## rhombohedral ZnHfO3 (R-3c)
GGA-PBEsol results
hole effective mass m_h* harmonically averaged over directions: 1.443 mₑ

## CdTiCSe (Pmm2)
GGA-PBE results
volume: 20.1 A^3/atom

## monoclinic HfNbVTiSi8 (Cm), m/n superlattice, m = 1, n = 1
DFT-LDA results
remark: doubtful: it includes the strain energy of another functional's geometry
formation energy: -0.54 eV/atom

## Cd3ZnS2Te2 (Pm)
PET-MAD-S 1.6 (machine-learned potential) results
θ_D^el: 193.8 K

## HfTiSi2O8 (Cmmm), 2 + 2 superlattice
GGA-PBEsol results
hole effective mass m_h* harmonically averaged over directions: 1.778 mₑ

## trigonal Ti2NbVCr2N6 (P3m1), m/n superlattice, m = 1, n = 1
r²SCAN results
D(E) averaged from about 0.4 eV below to about 0.4 eV above E_F: 0.448 states/eV per atom
electron spin polarization in an energy window around E_F: 26.26 %
highest spin magnetic moment among all atomic sites: 2.362 μ_B

## diamond cubic Si (Fd-3m)
GW (G0W0@PBE) results
calculated electronic band gap: 1.08 eV
expt.: band gap 1.1 eV (crystalline)

## tetragonal VCo3 (I4/mmm)
GGA-PBEsol results
calculated electronic band gap: 0.00 eV